DFT results

[MACE-MPA-0 (machine-learned potential)] Mg2Ti3AlS8 in R-3m, neutral V_S (next to 1 Al, 1 Mg and 2 Ti), 28-atom supercell, referenced to the pure elements: formation energy = 3.5 eV
[optB86b-vdW] TiMo2NbSe8 in Pmm2: density of states within about 0.4 eV of the Fermi level = 0.607 states/eV per atom
[SevenNet-0 (machine-learned potential)] Ti3MoCu2 in P4/mmm: lowest optical phonon at the zone centre (negative if imaginary) = 54.17 cm⁻¹
[GAM] InGaAl2P4 in P2221, Zn substituting for Ga, 1 in 4: theoretical widest gap near the Fermi level = 1.940 eV, theoretical gap between filled and empty levels = 0.000 eV